otherwise clean c(4×4)α-reconstructed GaAs(001), reaction CH3* + H* → CH4(g) (recombinative desorption) at the two atoms of one dimer (Ga-CH3 and As-H), middle dimer in its block, cell area 1.28 nm²
functional: rev-vdW-DF2//r²SCAN+rVV10
remark: not checked against measurements; the surface rearranged as it relaxed
ΔE_rxn (separated products): -0.39 eV
ΔE_r to the adsorbed product state, prior to desorption: -0.52 eV
product desorption energy: 0.12 eV